First-principles data

Ta5Rh4Pd (1 0 1) surface (P4/mmm), 8.4 Å thick layer | GGA-PBEsol | density of states within about 0.2 eV of the Fermi level: 0.859 states/eV per atom
hexagonal GaTe (P63/mmc), Be substituting for Te, 25% Be | SCAN+rVV10 | calculated gap between filled and empty levels: 0.000 eV
SrAuP (11-20) surface (P-6m2), 4.3 Å thick layer | LDA | electron affinity: 2.46 eV
L12 CoPt3, titanium-on-cobalt substitution, 1 out of 8 | GGA-PBEsol | substitution energy: -3.19 eV